Simulation summary

Crystal & Space group & System & Method & Remark & Result \\
\hline
V11Co & Immm & - & GGA-PBEsol & - & density of states within about 0.4 eV of the Fermi level 1.262 states/eV per atom; shear modulus (Hill average) 49.97 GPa; Young's modulus (Hill average) 138.7 GPa; Poisson's ratio (Hill average) 0.388; longitudinal speed of sound in a polycrystal 6.326 km/s; transverse speed of sound in a polycrystal 2.711 km/s \\
Fe$_{2}$NiZnN & P4/mmm, tetragonal & manganese-on-nickel substitution, Mn doping level: 16.7% & r²SCAN & - & lattice constant a 3.773 Å; lattice constant c 3.839 Å; mean distance from the doped site to its 2 nearest neighbours 2.003 Å; change in volume per atom 1.075 % \\
B2 CoAl & Pm$\bar{3}$m, cubic & manganese-on-aluminum substitution, Mn doping level: 6.25% & GGA-PBEsol & - & lattice constant a 2.823 Å; mean distance from the doped site to its 8 nearest neighbours 2.443 Å; change in volume per atom -0.011 % \\
Rh$_{7}$Co$_{2}$ & P$\bar{3}$1m, trigonal & - & GGA-PBEsol & not the ground state & formation energy 0.06 eV per atom \\